At the DFT (PBE) level, AlAsGa3Sb3 in Amm2, orthorhombic ((001) biaxial strain, ε∥ = +2.4%, ε⊥ = 0) shows a mean nearest-neighbour (NN) spacing of 2.638 Å, a minimum first-shell distance around Sb of 2.680 Å and a maximum distance from Sb to its first-shell neighbors of 2.753 Å.
At the LAK level, O8Pb2TeW in I-4, tetragonal shows a theoretical VBM–CBM gap of 3.25 eV.
At the DFT (PBE) level, BaNb2O11Ta2 in R-3m, rhombohedral shows a ΔHf of -2.81 eV/atom.
According to MACE-MPA-0+D3(BJ) (machine-learned potential), SnPtS4 in P2/m (-1.5% biaxial strain in the (001) plane) (remark: without LO-TO splitting) has a highest-frequency Γ mode without LO–TO splitting of 331 cm-1.
According to DFT (PBEsol), F4NaNiTl in I4mm, tetragonal has a largest atomic spin magnetic moment of 1.682 μ_B.
At the DFT (PBE) level, CdZnS2 in P3m1 (P3m1 order with 25% unlike pairs) shows a theoretical VBM–CBM gap of 1.27 eV.
At the DFT (PBE) level, BaSc2SnO6 in R32 shows a V/N of 13.9 Å³ per atom.
At the DFT (PBEsol) level, SiTi in Cmmm, orthorhombic ((001) plane strained biaxially by +1.5%) shows a V/N of 14.5 Å³ per atom.